DFT results

Calculations on tetragonal Co₃FeGa₄ [P4/mmm] with PBEsol+SOC (remark: doubtful) yield a DOS within ~0.2 eV of E_F of 0.734 states/eV per atom.

With PET-MAD-S 1.6 (machine-learned potential), we obtain for orthorhombic MgO₄Zn₃ [Cmmm] (-0.8% [100] uniaxial strain) an atomic volume of 9.6 Å³ per atom.

Calculations on chalcopyrite AgAlSe₂ (-2% [100] uniaxial strain) with r²SCAN yield a c-axis lattice parameter of 11.04 Å, a mass density of 4.956 g/cm^3, a mean nearest-neighbour distance of 2.460 Å, a minimum first-shell distance around Ag of 2.654 Å, a longest Ag–X distance (X = first-shell neighbor) of 2.659 Å and an average lateral strain of 0.831 %. In experiments on unstrained AgAlSe2 (chalcopyrite, I-42d), a = 5.96, c = 10.76 Å (298 K) and the density is 5.07 g/cm³ (X-ray).

Calculations on zinc blende MgSe [F4̄3m] ((110) plane strained biaxially by -2.25%) with PBEsol yield an atomic volume of 25.6 Å³ per atom.

Calculations on Heusler TiFe2Sn [Fm-3m] with LDA (remark: without LO-TO splitting) yield a highest phonon wavenumber at q = 0 (without LO–TO splitting) of 276 cm⁻¹.

With PBEsol+D3(BJ), we obtain for Be [P63/mmc] a c-axis resistivity scaling figure of merit (ρ_0λ) of 23.98 10⁻¹⁶ Ω m².

Calculations on monoclinic CoNiZr₂ [P2₁/m] ((001) plane strained biaxially by -0.5%) with r²SCAN yield a DOS within ~0.2 eV of E_F of 0.820 states/eV per atom, an energy relative to the unstrained structure of 0.408 meV/atom and a direction-averaged in-plane stress σ_ip (positive for tension) of -0.788 GPa.

Calculations on tetragonal AuTi₃ [P4/mmm] (+2% biaxial strain in (001), no Poisson relaxation) with BEEF-vdW yield a DOS within ~0.2 eV of E_F of 1.079 states/eV per atom, a ⟨v_F⟩ of 2.026 10⁵ m/s, an energy relative to the unstrained structure of 8.905 meV/atom and a direction-averaged in-plane stress σ_ip (positive for tension) of 4.559 GPa.

Calculations on orthorhombic AuC₂Ca [Amm2] with PBEsol yield a ΔH_f of 0.21 eV per atom.

With PET-MAD-S 1.6 (machine-learned potential), we obtain for orthorhombic MoPtRuW [Pmmm] a G_H of 152.3 GPa, an isotropic Young's modulus in the Voigt–Reuss–Hill (VRH) scheme of 388.4 GPa, a Poisson's ratio (Voigt–Reuss–Hill average) of 0.275, an isotropic aggregate V_P of 5.522 km/s, a polycrystalline transverse sound velocity of 3.078 km/s and a Θ_D (elastic) of 415.0 K.

With HSE06+BSE, we obtain for Mg3ZnO4 [Imm2] a refractive index n at 589 nm with electron-hole interaction of 1.834.

Calculations on monoclinic Cu₂STe₃Y₂ [Cm] with PET-MAD-S 1.6 (machine-learned potential) yield a polycrystalline transverse sound velocity of 2.260 km/s and a Θ_D (elastic) of 253.9 K.

With PET-OMat-S (machine-learned potential), we obtain for cubic GaSiZr₆ [Pm3̄] an isotropic aggregate V_P of 4.754 km/s, a polycrystalline transverse sound velocity of 2.384 km/s and a Θ_D (elastic) of 291.1 K.

Calculations on tetragonal BiI₂LaO₂ [P4mm] with PET-OMAD-S (machine-learned potential) yield a lowest Γ-point phonon frequency excluding acoustic modes (imaginary reported as negative) of 35.49 cm⁻¹.

With PET-OMAD-S (machine-learned potential), we obtain for orthorhombic Al₃AsS₃Sc [Immm] a ΔH_f of -0.82 eV per atom.

With TM, we obtain for trigonal At₃KNa₂ [P3̄m1] an atomic volume of 38.6 Å³ per atom.

Calculations on MgCd2SeTe2 [C2] with HSE06 yield a computed E_gap of 1.28 eV.

Calculations on tetragonal Hf₂Mg₂Zr [I4/mmm] with r²SCAN yield a ΔH_f of 0.03 eV per atom.

With PBEsol, we obtain for trigonal Li₂NbO₄Ta [P3̄m1] (2/2 SL) a one-third of the trace of the high-frequency dielectric tensor of 8.130, an isotropic average of the lattice thermal conductivity tensor at 300 K of 20.88 W m-1 K-1, a κ_lat ⊥ c at 300 K of 29.72 W m-1 K-1, a lattice thermal conductivity parallel to c (300 K) of 3.211 W m-1 K-1, an average lattice thermal conductivity of the isotopically pure crystal at 300 K of 21.12 W m-1 K-1 and a directionally averaged long-wavelength refractive index of 2.851.

With HSEsol, we obtain for monoclinic As₆BiPRu₄ [Cm] (remark: doubtful: it includes the strain energy of another functional's geometry) an energy relative to the composition-weighted average of Ru₂As₃P and Ru₂As₃Bi in their Pm forms of 14.36 meV/atom.

With HSE12s, we obtain for rhombohedral Al₃AsIn₂P₄ [R3m] an atomic volume of 22.9 Å³ per atom.

Calculations on D03 Fe₃Si (-2.4% strain along the [001] axis, no transverse cell relaxation) with LDA+SOC yield a net magnetic moment μ of 1.13 μB/atom. When unstrained Fe3Si (D0_3 (AlFe3 type), Fm-3m) is measured, the saturation moment per atom is 1.21 μB (6.5 K).

Calculations on HgCd5S3Se3 [P3m1] with GW (G₀W₀@r2SCAN) yield a computed E_gap of 1.21 eV.

Calculations on orthorhombic Pt₄ScSr₂YZn₂ [C222] with OFR2 (remark: doubtful: it includes the strain energy of another functional's geometry) yield a ΔH_f of -0.88 eV per atom.

Calculations on orthorhombic Ba₂Ge₃Mn₄Pb [Amm2] with r²SCAN (remark: doubtful: it relaxed to a cell whose proportions differ from the given one's by over 8%) yield a net magnetic moment μ of 1.60 μB/atom.

With SCAN+rVV10, we obtain for monoclinic CdIn₂Se₂Te₂ [C2] a ΔH_f of -0.52 eV per atom.

With HSE06, we obtain for tetragonal CaKSb [P4/nmm] a ΔH_f of -0.90 eV per atom.

With LDA, we obtain for tetragonal Br₅ClCs₂Si [I4mm] a ΔH_f of -1.60 eV per atom.

With MACE-MPA-0 (machine-learned potential), we obtain for tetragonal AlGaPbSe₄ [P4/nbm] a c44 of 17.01 GPa, a Poisson's ratio (Voigt–Reuss–Hill average) of 0.296, an isotropic aggregate V_P of 3.259 km/s, a polycrystalline transverse sound velocity of 1.755 km/s and a Θ_D (elastic) of 193.3 K.

With r2SCAN+D3(BJ), we obtain for monoclinic As₂Hg₃I₂ [C2/m] a lowest Γ-point phonon frequency excluding acoustic modes (imaginary reported as negative) of 26.49 cm⁻¹.

With TASK, we obtain for rhombohedral N₃WY [R3c] (-3% strain along the [112̄0] axis, no transverse cell relaxation) a computed lowest direct bandgap of 2.129 eV.

Calculations on monoclinic O₆Sr₂TiZr [C2/m] ((001) plane strained biaxially by +0.8%) with MACE-MPA-0+D3(BJ) (machine-learned potential) yield an atomic volume of 13.2 Å³ per atom.